DFT results

| compound | theory | remark | base-10 logarithm of the forward reaction rate constant in s⁻¹ at 200 °C | base-10 logarithm of the forward reaction rate constant in s⁻¹ at 300 °C | base-10 logarithm of the forward reaction rate constant in s⁻¹ at 400 °C | log10(k_rev/s⁻¹) at 300 °C, per site at unit coverages |
|---|---|---|---|---|---|---|
| bond scission of adsorbed CCHCHCHCO that gives CCHCHCHC* and O* on rhodium (100) | harmonic transition-state theory on rev-vdW-DF2 | this method missed its lab check on barriers | 3.2 | 5.0 | 6.2 | 2.9 |